Computed values

Formula  Symmetry  System  Theory  Remark  Result  observed
cubic MoInF6  Fm-3m, No. 225  -  HSE06 hybrid DFT  -  max. atomic spin moment ms 2.631 Bohr magnetons  -
Li2MnSiSe4  I-42m  +2.25% biaxial strain in the (001) plane, other dimensions held  r2SCAN meta-GGA  -  max. atomic spin moment ms 4.436 Bohr magnetons; strain energy per atom 6.805 meV atom⁻¹; average in-plane normal stress (+ tensile, − compressive) 2.048 GPa  -
monoclinic In2VF6  C2/m, No. 12  FM spin arrangement  r2SCAN meta-GGA  -  max. atomic spin moment ms 1.089 Bohr magnetons  -
monoclinic CsVAs2O7  C2, No. 5  ε_biax = +3% in the (010) plane  LAK  -  max. atomic spin moment ms 1.862 Bohr magnetons  -
PbMoF6  P312  -1.5% uniaxial strain along [0001]  sX-LDA  -  max. atomic spin moment ms 1.803 Bohr magnetons  -
orthorhombic BaCr2O5  Pmmn, No. 59  uniaxial strain ∥ [001]: +1.5%  AK13  -  max. atomic spin moment ms 2.001 Bohr magnetons  -
tetragonal La2MnZnAs2S2  P-4m2, No. 115  ε_biax = +0.5% in the (100) plane  HSE06 hybrid DFT  -  max. atomic spin moment ms 4.241 Bohr magnetons  -
tetragonal SrMnSn  P4/nmm, No. 129  -  AM05  -  max. atomic spin moment ms 3.887 Bohr magnetons  -
tetragonal CsRb2IrO4  I-4m2, No. 119  -  PBEsol+SOC  -  max. atomic spin moment ms 0.793 Bohr magnetons; maximum absolute site-resolved orbital moment m_orb 0.016 Bohr magnetons  -
GdAsO4  I41/a  -  r2SCAN meta-GGA  -  max. atomic spin moment ms 6.893 Bohr magnetons  -
orthorhombic Ce2Li2O2TeS  Imma, No. 74  -  r²SCAN+SOC  -  max. atomic spin moment ms 0.928 Bohr magnetons; maximum absolute site-resolved orbital moment m_orb 0.209 Bohr magnetons  -
hexagonal manganese disulphide  P6_3mc, No. 186  uudd state  r²SCAN+rVV10  -  max. atomic spin moment ms 3.167 Bohr magnetons; energy relative to the ferromagnetically initialized state 0.975 meV per Mn atom  MnS2 (Pa-3): ordered moment = 5 μB (for Mn, 4.2 K)
tetragonal MnAl2  P4/mmm, No. 123  ↑↑ spin arrangement  HSE06 hybrid DFT  doubtful  max. atomic spin moment ms 2.642 Bohr magnetons  -
tetragonal HgCoC4N4Se4  I-4, No. 82  -  WC  -  max. atomic spin moment ms 2.397 Bohr magnetons  -
C16H24Br4CuN2  C2  -  N12  -  max. atomic spin moment ms 0.378 Bohr magnetons  -
orthorhombic vanadium monotelluride  Cmcm, No. 63  uniaxial strain ∥ [100]: +2.4%  r2SCAN meta-GGA  -  max. atomic spin moment ms 2.258 Bohr magnetons  -
orthorhombic FrKMnF5  Pmmm, No. 47  sheared by +1.8% between the [001] and [100] axes  M05-2X  -  max. atomic spin moment ms 3.739 Bohr magnetons  -
rhombohedral RbIn2TiCl6  R3, No. 146  ε_biax = -1.5% in the (0001) plane  HSE06 hybrid DFT  doubtful: the run may have ended in a false, metastable or unconverged electronic or spin state  max. atomic spin moment ms 0.946 Bohr magnetons  -
monoclinic Sr2CoB2O6  C2/m, No. 12  -  TPSS  -  max. atomic spin moment ms 2.644 Bohr magnetons  -
orthorhombic CrSiO3  Pmma, No. 51  at the lattice parameters of ZnSiO3  vdW-DF-C09  -  max. atomic spin moment ms 3.638 Bohr magnetons  -
tetragonal La2NiSnO6  P4/mmm, No. 123  -  r2SCAN meta-GGA  -  max. atomic spin moment ms 1.674 Bohr magnetons  -
orthorhombic Au7AgCoSn3  Imm2, No. 44  -  r2SCAN meta-GGA  -  max. atomic spin moment ms 1.954 Bohr magnetons  -
RbCrSe2O8  P-3  -  vdW-DF2  -  max. atomic spin moment ms 2.701 Bohr magnetons  -
tetragonal Ca3NiN2O  P4/mmm, No. 123  -  r2SCAN meta-GGA  not the ground state  max. atomic spin moment ms 1.093 Bohr magnetons  -
triclinic Lu4Sc2RhO12  P1, No. 1  -  HSE06 hybrid DFT  -  max. atomic spin moment ms 1.469 Bohr magnetons  -
chromium phosphorus tetrasulfide  -  free-standing 2D crystal  r2SCAN meta-GGA  -  max. atomic spin moment ms 2.948 Bohr magnetons  -
zircon-type LuCrO4  -  alternating spin-up and spin-down (001) planes  HSE06 hybrid DFT  -  max. atomic spin moment ms 0.998 Bohr magnetons  -
cubic K2UBr6  Fm-3m, No. 225  -  DFT (PBEsol)  -  max. atomic spin moment ms 1.920 Bohr magnetons  -
tetragonal BaCaMnO4  I4mm, No. 107  -  vdW-DF  -  max. atomic spin moment ms 2.549 Bohr magnetons  -
rhombohedral TiRhCoGe  R3m, No. 160  ε_biax = -1.6% in the (0001) plane  DFT (PBEsol)  -  max. atomic spin moment ms 1.126 Bohr magnetons; average in-plane normal stress (+ tensile, − compressive) -5.969 GPa  -
trigonal Ba3MgFe2O9  P-3m1, No. 164  -  DFT-LDA  -  max. atomic spin moment ms 2.122 Bohr magnetons  -
Ag2CoSnS4  I-4  -  AK13  -  max. atomic spin moment ms 2.417 Bohr magnetons  -